Crystal  Space group  Case  Theory  Remark  Result
Ge5Si5C2  P1, No. 1  neutral lithium interstitial, 48-atom cell, μ_i = μ_i(pure element)  HSE06  doubtful: it includes the strain energy of another functional's geometry  defect formation enthalpy ΔH_f -0.72 eV
ScNb2O6(001) surface  P21/c, No. 14  t_film = 5.7 Å  r2SCAN  -  surface energy σ 1.14 J/m2
HgGa4P4Se  Cm, No. 8  tin substituting for phosphorus (site 1 of 4), 1 out of 12  r2SCAN  -  substitution energy E_sub 1.85 eV
Zr6NO2  Pnnm, No. 58  neutral vacancy on the nitrogen sublattice, 36-atom cell, μ_i = μ_i(pure element)  HSE06  doubtful: it includes the strain energy of another functional's geometry  defect formation enthalpy ΔH_f 3.70 eV
OsO2Cl2  -  neutral Os-on-Cl antisite in a sheet, 20-atom cell, from the pure elements  r2SCAN+SOC  doubtful  defect formation enthalpy ΔH_f 4.05 eV
Ga3Al2As4Sb(010) surface  Cm, No. 8  t_film = 4.1 Å  r2SCAN  -  E_vac − E_CBM 3.60 eV
MgCdSeTe  Cc, No. 9  -  TM  -  directionally averaged hole effective mass (harmonic mean) 0.372 m0
BiSbTe3  P21/m, No. 11  2D slab, 2-layer stack  r2SCAN+D3(BJ)  -  E_vac − E_CBM 4.31 eV